Calculated properties

When BiGaSb₂Te₆ (R3m) is calculated with vdW-DF-cx, the N(E) within ~0.2 eV of EF is 0.173 states/eV per atom.
We ran WC on Cd₂SnSe₂Te (P3m1) (under 1.5 GPa pressure) and found that its N(E) within ~0.2 eV of EF is 0.141 states/eV per atom.